DFT results

At the r2SCAN meta-GGA level, GeNbZr (No. 139) shows a theoretical energy band gap of 0.00 eV.
At the HISS level, BeHg3Mg2Se3Te3 (No. 8) shows a conduction-band effective mass of 0.12 m_0.
According to WC, CuLaS2 (No. 156) has a theoretical energy band gap of 1.57 eV.
According to r2SCAN meta-GGA, ordered In0.25Al0.25Ga0.5As (No. 38) (remark: without LO-TO splitting) has a highest Γ-point phonon frequency of 353 cm^-1.